Simulation summary

1. Cu at the Σ3 (112)[1-10] symmetric tilt grain boundary (coherent twin) in bcc Mo, substituted for Mo, areal solute concentration 1.37 atoms/nm²: PBEsol + Landauer transport (remark: the same calculation in r2SCAN missed its lab check on pure metals' clean boundaries; may not be converged) specific resistance added to the clean boundary's 0.047 fΩ m², specific resistance 0.695 fΩ m², mean electron reflection probability 46.3 %, Landauer conductance per area 0.6660 ×10¹⁵ S/m²